Computed values

the reaction Ti(CH3)* → Ti* + CH3* on Si-terminated C49-TiSi2(021) (axes a < c < b) by RPBE//rev-vdW-DF2 -> activation energy (E_a) relative to the adsorbed reactant state 1.24 eV
α-Al2O3, C_{O}, charge +1, spin 1/2, about C1 symmetry, nucleus: O with 4 Al at 1.83 to 1.99 Å, 2.51 Å from the atom with the most spin by PBEsol on HSE06 geometries (remark: this charge is never the stable one) -> isotropic ¹⁷O hyperfine constant A_iso -17.6 MHz, ¹⁷O axial hyperfine parameter b with A∥ = a + 2b -11.4 MHz, electric quadrupole interaction constant eQV_zz/h of O-17 2.18 MHz, integrated spin magnetization in the atom's Voronoi volume 0.069 electrons
bare non-crystalline InGaZnO4, surface Zn atom (bonded to 3 O, and to F of the adsorbate; 1.5 Å below the adsorbate-free surface's top heavy atom) beside intact adsorbed MoF6, coverage 0.86 × 10¹⁴ cm⁻² by r²SCAN ΔSCF on r²SCAN+rVV10 geometries (remark: its lab check passed, but had no case like this; one small patch, and a learned potential made the glass; partly dissociated, with a bond stretched by over 18%; a bond of the surface opens) -> binding energy offset of the zinc 2p3/2 photoemission peak from the substrate's own peak 0.43 eV, ΔBE_initial(Zn 2p3/2) vs. substrate peak 0.04 eV, core-hole screening contribution to the Zn 2p3/2 BE shift relative to the substrate signal 0.39 eV
bare Ru(0001) surface, Ru atom (bonded to 8 C) of intact adsorbed RuCpEt(CO)2, coverage 0.99 × 10¹⁴ cm⁻² by r²SCAN ΔSCF on r²SCAN+rVV10 geometries (remark: not checked against measurements; at best metastable, as a reacted form is lower; less sure for a transition metal in a compound) -> core-level Ru 3d5/2 binding-energy shift (relative to Ru bonded to 8 C in gaseous RuCpEt(CO)2, after adding the adsorbate-free surface's work function) -1.61 eV, initial-state part of the Ru 3d5/2 shift (relative to Ru bonded to 8 C in gaseous RuCpEt(CO)2, after adding the adsorbate-free surface's work function) 1.25 eV, final-state (screening) part of the Ru 3d5/2 shift (relative to Ru bonded to 8 C in gaseous RuCpEt(CO)2, after adding the adsorbate-free surface's work function) -2.86 eV
gaseous Cu(NH3)⁻, singlet, anion of: amminecopper by ωB97X-D3(BJ) (remark: the ion is at best metastable) -> ZPE 0.962 eV, lowest harmonic frequency 127 cm^-1, highest harmonic frequency 3579 cm^-1
Si-terminated MnP-type IrSi(100) with a flat, clean surface, cut with its top layer 1.00 Å above the next (Ir) layer, primitive surface cell by PBEsol + Boltzmann transport (remark: the same calculation in r2SCAN missed its lab check on pure metals) -> 1 - p (0 for a specular surface) 0.196, dρ/d(1/t) per surface in the thick-film limit, averaged over transport directions 4.23 μΩ cm nm, (ρ − ρ_bulk)·d per surface of a thick film, current parallel to [010] 0.22 μΩ cm nm, (ρ − ρ_bulk)·d per surface of a thick film, current parallel to [001] 8.29 μΩ cm nm, diffuse scattering fraction 1 - p before relaxation (0 for specular scattering) 0.060, excess resistivity × film thickness per surface, thick-film limit, assuming completely diffuse surface scattering 21.52 μΩ cm nm
Ag [Fm-3m, cubic], Li on Ag's site at the intrinsic stacking fault on (111), referenced to the corresponding site in the bulk crystal by PBEsol on rescaled r²SCAN geometries (VASP) (remark: not checked against measurements) -> E_site at d = 1.2 Å from the fault center (hexagonal layer) -0.005 eV, segregation energy in a cubic-stacked layer 3.6 Å from the fault centre 0.001 eV
AlN(0001) fully covered by NH2 and NH3 in a 3:1 ratio, one per top Al site, reaction N-H* + Hf(NO3)4 → N-Hf(NO3)3* + HNO3, 1.00 nm² supercell, gas pressure 10 Pa by transition-state theory on HSE06-D3(BJ)//r²SCAN+rVV10 (remark: r2SCAN+rVV10 missed its lab check on sticking probabilities; a higher saddle may lie on the way; an upper limit; the adsorbed molecule has a nearly broken bond; the polar slab has an unscreened field) -> Arrhenius activation energy E_a with the adsorbed state as initial state, T = 250 °C 2.00 eV, log10 k_fwd (k_fwd in s⁻¹, adsorbed reactant) at 250 °C -5.7